DFT results

r2SCAN predicts that Ba2NbO4 (I4/mmm) has a largest atomic moment of 0.25 μB, a magnetisation of 0.00 T, a size of the spin polarisation at Fermi level of 0.00 % and a lead of parallel spins over the best other order of -10 meV per magnetic atom.
r2SCAN gives potassium copper rhodium oxide (KCu3Rh6O12) (P-62m, #189) a shear modulus of 34 GPa and a Young's modulus of 89 GPa.
r2SCAN gives the (221) surface of Pd-Zn-Al compound Pd2ZnAl (Fm-3m, #225) a surface energy of 1.5 J/m2.
r2SCAN gives Lu2Fe3O7 (Pnnm) a formation energy of -2.5 eV/atom.
r2SCAN gives the (10-11) surface of Sc-Zr-Fe-Al compound ScZrFeAl3 (R3m, #160) a surface energy of 1.6 J/m2.
r2SCAN+rVV10 gives CrTe2 (P3m1) a lead of parallel spins over the best other order of -13 meV per magnetic atom.
r2SCAN gives thallium magnesium iodide (TlMgI3) (Pnma, #62) a theoretical band gap of 2.7 eV.
the study of adsorption in HSE06 (starting from r2SCAN's structures) predicts that the (102) Li2Sr4MgZn3Ga2N8 surface (P1, #1) (slab: large) (remark: on one of two sides that nearly tie; at this coverage) has an adsorption energy of H by HSE06 of -0.24 eV.
r2SCAN gives a neutral missing La atom (V_La) in LiLa3Mg2Ag3As6 (Cm, #8) (La-rich regime) a formation energy of 6.7 eV.
r2SCAN+rVV10, harmonic predicts that Sr4Cd2As2Se3 (P-3m1, #164) has a lowest optical phonon at Γ (negative if imaginary) by r2SCAN of 40 cm⁻¹, a highest phonon at Γ without the LO shift by r2SCAN of 196 cm⁻¹, a lowest phonon among the waves that double the cell (negative if imaginary) by r2SCAN of 23 cm⁻¹, a most imaginary phonon (negative, or 0 if there is none) by r2SCAN of 0 cm⁻¹, a top of the phonon spectrum by r2SCAN of 208 cm⁻¹ and a mean phonon frequency by r2SCAN of 120 cm⁻¹.
PBEsol gives Sc9Sb3N8 (P-3m1) a formation energy of -1.7 eV/atom.
r2SCAN predicts that TiB3O6 (P63cm) has a formation energy of -2.7 eV/atom.
r2SCAN predicts that the Ir-Zn compound Ir2Zn11 (I-43m, #217) has a bulk modulus of 124 GPa.
r2SCAN predicts that Ti4Ta2C4As3 (P-6m2, #187) has a volume of 14 Å³/atom.
r2SCAN+rVV10 predicts that Ge3Si2 (P41212, #92) has a volume of 22 Å³/atom.
HSE06 predicts that silver zinc bromide (Ag2ZnBr4) (Fd-3m, #227) has a theoretical least direct gap of 2.71 eV.
the study of a defect (r2SCAN, along one configuration coordinate) gives a P atom occupying a S lattice site (P_S) in zinc beryllium sulfide (ZnBeS2) (Pna21, #33) a room-temperature width of the acceptor's emission band of 0.41 eV and a defect's Huang-Rhys factor of 9.8.
r2SCAN predicts that VCuSi (P4/nmm) has a volume of 13 Å³/atom.
HSE06+D3 predicts that bismuth telluride (Bi2Te3) (R-3m, #166) has a theoretical least direct gap of 0.63 eV, a theoretical band gap with spin-orbit coupling of 0.17 eV, a density of 8.21 g/cm³ and an energy above competing phases of -64 meV/atom. As measured, Bi2Te3 (R-3m) has a smallest direct gap of 0.18 eV, a band gap of 0.13 eV (298 K) and a density of 7.73 g/cm³ (298 K).
r2SCAN predicts that Li9MoN5 (I-4) has an electronic permittivity by r2SCAN of 4.81.
r2SCANh predicts that Sr23LaPaTe7O48 (P-1, #2) has a volume of 15 Å³/atom.
r2SCAN predicts that the Co-Ni-Pt compound Co3Ni2Pt (C2/m, #12) has a cohesive energy of 4.92 eV/atom and a states at Fermi level of 0.659 per eV per atom.
r2SCAN gives the (22-1) NaLa(O2)2 surface (Pc, #7) a surface energy of 0.6 J/m2.
LDA predicts that Ni5SiBi (Cmcm, #63) has a formation energy of -0.3 eV/atom.
HSE06 gives Sr6Yb2As2Te5 (R-3m, #166) a theoretical band gap of 1.6 eV.
r2SCAN predicts that Zn16Sn8Si8BiP31 (P1) has a bulk modulus of 80 GPa.
r2SCAN+rVV10 gives Co4Sb9As3 (R-3) a volume of 21 Å³/atom.
r2SCAN+rVV10 predicts that Cs10LiCu4Nb4AsTe20 (C2, #5) has a formation energy of -0.8 eV/atom.
r2SCAN+rVV10 gives the (100) LiAsTeO6 surface (P42nm, #102) a semilocal ionisation energy of 8.67 eV and a semilocal electron affinity of 7.10 eV.
r2SCAN predicts that scandium tantalum carbide (Sc4Ta2C5) (P2/m, #10) (remark: the magnetic order is undecided) has a magnetic moment of 0.0 μB/atom.
an optimally tuned hybrid with spin-orbit coupling gives GeSiS4 (I-4, #82) a theoretical band gap of 4.3 eV.
r2SCAN gives aluminum chromium oxide (AlCrO3) (P63/mmc, #194) a shear modulus of 121 GPa and a Young's modulus of 309 GPa.